According to RPBE//rev-vdW-DF2, the reaction MoO2I2(g) → Mo(s) + I2(g) + O2(g) (remark: this method missed its lab check, putting depositions too far uphill) has an electronic reaction energy ΔEr of 5.62 eV, a thermodynamic driving force as ΔG of reaction at 200 °C, each gas at 1 bar of 5.03 eV, a thermodynamic driving force as ΔG of reaction at 300 °C, each gas at 1 bar of 4.91 eV and a thermodynamic driving force as ΔG of reaction at 400 °C, each gas at 1 bar of 4.80 eV.

At the r²SCAN+rVV10//rev-vdW-DF2 level, the reaction 1/2 [Cu(iPr-amd)]2(g) + 1/2 [Al(N(CH3)2)3]2(g) + 1/2 H2(g) → Cu(s) + Al(N(CH3)2)2(iPr-amd)(g) + HN(CH3)2(g) (iPr-amd: N,N'-diisopropylacetamidinate) (remark: this method missed its lab check, putting depositions too far uphill) shows an electronic reaction energy ΔEr of -0.84 eV, a thermodynamic driving force as ΔG of reaction at 200 °C, each gas at 1 bar of -1.47 eV, a thermodynamic driving force as ΔG of reaction at 300 °C, each gas at 1 bar of -1.62 eV and a thermodynamic driving force as ΔG of reaction at 400 °C, each gas at 1 bar of -1.76 eV.